HSE06-D3//r2SCAN+rVV10 run on hexafluorobutadiene adsorbed on Si(100)-(2×1), with one OH and one H on each dimer, and every OH on the same side of the row, coverage 0.85 per nm², reacted: split into C4F5 (on Si) and F (on Si), 1 C-F bond opened (remark: not checked against measurements; other products may be lower) finished: E_ads for reactive adsorption from the gas phase (negative if exothermic) = -2.68 eV
r2SCAN+rVV10 run on GeCl4 on unpassivated, bare Rh(111), coverage 1.01 per nm², reacted: split into Ge (on Rh) and 4 × Cl (on Rh), 4 Ge-Cl bonds opened (remark: this method missed its lab check) finished: E_ads for reactive adsorption from the gas phase (negative if exothermic) = -5.38 eV
HSE06-D3//r2SCAN+rVV10 run on O3 adsorbed on Si0.5Ge0.5(100), with OH on each dimer's Si and H on its Ge, on alternate sides of the row, coverage 0.82 per nm², reacted: split into 3 × O (on Si), 2 O-O bonds opened (remark: not checked against measurements; one random arrangement of the alloy; other products may be lower) finished: E_ads for reactive adsorption from the gas phase (negative if exothermic) = -12.48 eV
r2SCAN+rVV10 run on O2 adsorbed on amorphous SiO2 with 4.1 Si-CH3 per nm², coverage 0.69 per nm², reacted: CH3O2 (with CH3 from the surface, on Si) (remark: not checked against measurements; one small patch, and a learned potential made the glass; other products may be lower) finished: E_ads for reactive adsorption from the gas phase (negative if exothermic) = -1.64 eV
HSE06-D3//r2SCAN+rVV10 run on SiH3(NiPr2) adsorbed on bare β-Ga2O3(010), coverage 0.73 per nm², reacted: split into SiC6H16N (on Ga and O) and H (on Ga), 1 Si-H bond opened (remark: not checked against measurements; the surface is metastable, as it has a lower form; other products may be lower) finished: E_ads for reactive adsorption from the gas phase (negative if exothermic) = -3.61 eV
HSE06-D3//r2SCAN+rVV10 run on ZnEt2 adsorbed on bare Cu2O(111), coverage 0.81 per nm², reacted: split into ZnC2H5 (on Cu and O) and C2H5O (with O from the surface, unbound), 1 Zn-C bond opened (remark: not checked against measurements; other products may be lower) finished: E_ads for reactive adsorption from the gas phase (negative if exothermic) = -2.71 eV
vdW-DF2 run on Si2Cl6 on unpassivated, bare Ir(111), coverage 0.98 per nm², reacted: split into SiCl2 (on Ir), SiCl3 (on Ir) and Cl (on Ir), 1 Si-Si and 2 Si-Cl bonds opened and 1 Si-Cl bond formed (remark: the same calculation in r2SCAN+rVV10 missed its lab check; other products may be lower) finished: E_ads for reactive adsorption from the gas phase (negative if exothermic) = -2.47 eV
HSE06-D3//r2SCAN+rVV10 run on atomic N adsorbed on chlorinated monoclinic HfO2(-111), with 2.3 terminal Cl and 6.9 bridging Cl per nm², coverage 0.76 per nm², reacted: NCl (with Cl from the surface, on Hf) (remark: not checked against measurements; other products may be lower) finished: E_ads for reactive adsorption from the gas phase (negative if exothermic) = -1.71 eV
r2SCAN+rVV10 run on SiHMe3 adsorbed on bare amorphous InGaZnO4, coverage 0.86 per nm², reacted: split into SiC3H9 (on O) and H (on O), 1 Si-H bond opened (remark: not checked against measurements; electrons probably enter the slab's conduction band, so it's sensitive to the cell and method; one small patch, and a learned potential made the glass; other products may be lower) finished: E_ads for reactive adsorption from the gas phase (negative if exothermic) = -1.76 eV
HSE06-D3//r2SCAN+rVV10 run on HCl adsorbed on amorphous Si3N4 with 4.3 NH2 and 4.3 NH per nm², coverage 0.86 per nm², reacted: split into Cl (unbound) and H (on N), 1 Cl-H bond opened (remark: not checked against measurements; one small patch, and a learned potential made the glass; the surface is metastable, as it has a lower form; other products may be lower) finished: E_ads for reactive adsorption from the gas phase (negative if exothermic) = -1.49 eV
vdW-DF2 run on GeH4 on unpassivated, bare Co(0001), coverage 1.19 per nm², reacted: split into GeH (on Co) and 3 × H (on Co), 3 Ge-H bonds opened (remark: the same calculation in r2SCAN+rVV10 missed its lab check) finished: E_ads for reactive adsorption from the gas phase (negative if exothermic) = -1.49 eV
rev-vdW-DF2 run on SF6 on unpassivated, bare Ti(0001), coverage 0.84 per nm², reacted: split into SF (on Ti) and 5 × F (on Ti), 5 S-F bonds opened (remark: the same calculation in r2SCAN+rVV10 missed its lab check; the program warned about an electronic state; other products may be lower) finished: E_ads for reactive adsorption from the gas phase (negative if exothermic) = -20.12 eV
vdW-DF2 run on MoF6/(2×1)-O/W(110) with half a monolayer of threefold-site O, coverage 0.88 per nm², reacted: split into MoF5 (on O and W) and F (on W), 1 Mo-F bond opened (remark: not checked against measurements; other products may be lower) finished: E_ads for reactive adsorption from the gas phase (negative if exothermic) = -1.60 eV
ωB97M-V//r2SCAN+rVV10 run on HF on a-Al2O3 with 7.2 F per nm², coverage 0.90 per nm², reacted: split into F (on Al) and H (on O), 1 F-H bond opened (remark: not checked against measurements; one small patch, and a learned potential made the glass; the surface is metastable, as it has a lower form; other products may be lower) finished: E_ads for reactive adsorption from the gas phase (negative if exothermic) = -1.78 eV
r2SCAN+rVV10 run on ClF3 on an initially clean (010) face of NiSi, orthorhombic Pnma cell, shortest axis b, coverage 0.89 per nm², reacted: split into Cl (on Si) and 3 × F (on Si), 3 Cl-F bonds opened (remark: not checked against measurements; the thin slab distorts; the surface is metastable, as it has a lower form) finished: E_ads for reactive adsorption from the gas phase (negative if exothermic) = -14.14 eV
r2SCAN+rVV10 run on GaMe3 adsorbed on bare rutile SnO2(110), coverage 0.78 per nm², reacted: split into GaC2H6 (on O) and CH3 (on O), 1 Ga-C bond opened (remark: not checked against measurements; electrons probably enter the slab's conduction band, so it's sensitive to the cell and method; depends on the slab's thickness; other products may be lower) finished: E_ads for reactive adsorption from the gas phase (negative if exothermic) = -3.10 eV
r2SCAN+rVV10 run on SiF4 adsorbed on bare CoSi2(111), ending in a Si-Co-Si trilayer, coverage 0.91 per nm², reacted: split into SiF3 (on Co) and F (on Si), 1 Si-F bond opened (remark: not checked against measurements; other products may be lower) finished: E_ads for reactive adsorption from the gas phase (negative if exothermic) = -0.83 eV
rev-vdW-DF2 run on acetic acid adsorbed on bare θ-TaN(0001), ending in Ta, coverage 1.12 per nm², reacted: split into C2H3O (on Ta), O (on Ta) and H (on Ta), 1 C-O and 1 O-H bonds opened (remark: the same calculation in r2SCAN+rVV10 missed its lab check; the surface is metastable, as it has a lower form; other products may be lower) finished: E_ads for reactive adsorption from the gas phase (negative if exothermic) = -6.89 eV
HSE06-D3//r2SCAN+rVV10 run on HCl adsorbate on a clean MgO(100) substrate, coverage 0.71 per nm², reacted: split into Cl (on Mg) and H (on O), 1 Cl-H bond opened (remark: not checked against measurements) finished: E_ads for reactive adsorption from the gas phase (negative if exothermic) = -1.49 eV
HSE06-D3//r2SCAN+rVV10 run on NF3 on fluorinated wurtzite ZnO(10-10), surface F density 11.9 × 10¹⁴ cm⁻², coverage 0.75 per nm², reacted: split into NO (with O from the surface, unbound) and 3 × F (on Zn), 3 F-N bonds opened (remark: not checked against measurements; the surface is metastable, as it has a lower form; other products may be lower) finished: E_ads for reactive adsorption from the gas phase (negative if exothermic) = -3.88 eV
ωB97M-V//r2SCAN+rVV10 run on SiCl4 on OH/H-terminated GaAs(110), one OH per top Ga and one H per top As, coverage 0.74 per nm², reacted: split into SiOHCl3 (with OH from the surface, unbound) and Cl (on Ga), 1 Si-Cl bond opened (remark: not checked against measurements; the surface is metastable, as it has a lower form; other products may be lower) finished: E_ads for reactive adsorption from the gas phase (negative if exothermic) = -1.89 eV
r2SCAN+rVV10 run on Ta(NMe2)5 adsorbed on bare RuAl(110), coverage 1.00 per nm², reacted: split into TaC8H24N4 (on Al and Ru), C2H5N (on Al and Ru) and H (on Ru), 1 Ta-N and 1 C-H bonds opened (remark: this method missed its lab check; other products may be lower) finished: E_ads for reactive adsorption from the gas phase (negative if exothermic) = -3.24 eV
RPBE-D3//r2SCAN+rVV10 run on NF3 adsorbed on bare anatase TiO2(101), coverage 0.86 per nm², reacted: split into NO (with O from the surface, unbound) and 3 × F (on Ti), 3 F-N bonds opened (remark: not checked against measurements; other products may be lower) finished: E_ads for reactive adsorption from the gas phase (negative if exothermic) = -4.16 eV
rev-vdW-DF2 run on H2S adsorbate on a clean ZrN(100) substrate, coverage 0.73 per nm², reacted: split into SH (on Zr) and H (on Zr), 1 S-H bond opened (remark: the same calculation in r2SCAN+rVV10 missed its lab check; other products may be lower) finished: E_ads for reactive adsorption from the gas phase (negative if exothermic) = -1.89 eV
vdW-DF2 run on AlMe2Cl adsorbed on bare TiN(111), ending in Ti, coverage 1.08 per nm², reacted: split into AlCH3 (on Ti), CH3 (on Ti) and Cl (on Ti), 1 Al-C and 1 Al-Cl bonds opened (remark: the same calculation in r2SCAN+rVV10 missed its lab check; counts from the monomer, though the vapour can be largely dimers; other products may be lower) finished: E_ads for reactive adsorption from the gas phase (negative if exothermic) = -3.84 eV
vdW-DF2 run on SiI4 on unpassivated, bare Cu(111), coverage 1.14 per nm², reacted: split into SiI (on Cu) and 3 × I (on Cu), 3 I-Si bonds opened (remark: the same calculation in r2SCAN+rVV10 missed its lab check) finished: E_ads for reactive adsorption from the gas phase (negative if exothermic) = -2.37 eV
RPBE run on SiH4 on unpassivated, bare Pd(111), coverage 0.95 per nm², reacted: split into SiH (on Pd) and 3 × H (on Pd), 3 Si-H bonds opened (remark: the same calculation in r2SCAN+rVV10 missed its lab check) finished: E_ads for reactive adsorption from the gas phase (negative if exothermic) = -2.45 eV
RPBE-D3//r2SCAN+rVV10 run on SiHCl3/bixbyite-Y2O3(111) (clean surface), coverage 0.52 per nm², reacted: split into SiHCl2 (on O) and Cl (on Y), 1 Si-Cl bond opened (remark: not checked against measurements; other products may be lower) finished: E_ads for reactive adsorption from the gas phase (negative if exothermic) = -3.39 eV
r2SCAN+rVV10 run on SiH4 on unpassivated, bare Ru(10-10), coverage 1.09 per nm², reacted: split into SiH (on Ru) and 3 × H (on Ru), 3 Si-H bonds opened (remark: this method missed its lab check) finished: E_ads for reactive adsorption from the gas phase (negative if exothermic) = -4.21 eV
r2SCAN+rVV10 run on H2O2 adsorbed on Mo(110), with half a layer of O in threefold hollows (2×1), coverage 0.89 per nm², reacted: split into 2 × OH (on Mo), 1 O-O bond opened (remark: not checked against measurements; other products may be lower) finished: E_ads for reactive adsorption from the gas phase (negative if exothermic) = -6.39 eV
r2SCAN+rVV10 run on GaEt3 adsorbed on bare Ge(100), with buckled dimers (p(2×2)), coverage 0.78 per nm², reacted: split into GaC4H10 (on Ge) and C2H5 (on Ge), 1 Ga-C bond opened (remark: this method missed its lab check; other products may be lower) finished: E_ads for reactive adsorption from the gas phase (negative if exothermic) = -2.49 eV
ωB97M-V//r2SCAN+rVV10 run on AlMe2Cl adsorbed on GaN(0001), with three F for every four top Ga atoms, coverage 0.95 per nm², reacted: split into AlC2H6 (on F and Ga) and Cl (on Ga), 1 Al-Cl bond opened (remark: not checked against measurements; the slab has an unscreened polarization field; counts from the monomer, though the vapour can be largely dimers; other products may be lower) finished: E_ads for reactive adsorption from the gas phase (negative if exothermic) = -3.98 eV